DFT results

Calculations on trigonal CaMg2Sb2 (P-3m1) (+0.5% uniaxial strain along [11-20]) with DFT-PBE yield a strain averaged over the two transverse directions of -0.128 %.

Calculations on rutile (TiO2) (+3% uniaxial strain along [110]) with DFT-PBEsol yield a strain averaged over the two transverse directions of -0.319 %.

With DFT-PBE, we obtain for wurtzite GaSb (P63mc) (-0.5% uniaxial strain along [0001]) a strain averaged over the two transverse directions of 0.083 %.

Calculations on trigonal Cs2TiF6 (P-3m1) (-2.4% uniaxial strain along [1-100]) with DFT-r2SCAN yield a strain averaged over the two transverse directions of 0.905 %.